DFT results

## Sr2NiCuSb2 (P-6m2)
r2SCAN+rVV10 results
mean Bader effective charge QB of Sr: 1.41 e
mean Bader effective charge QB of Ni: -0.48 e
mean Bader effective charge QB of Cu: -0.30 e
mean Bader effective charge QB of Sb: -1.02 e

## CaRhSi3 (I4mm)
r²SCAN results
mean Bader effective charge QB of Ca: 1.39 e
mean Bader effective charge QB of Rh: -1.59 e
mean Bader effective charge QB of Si: 0.07 e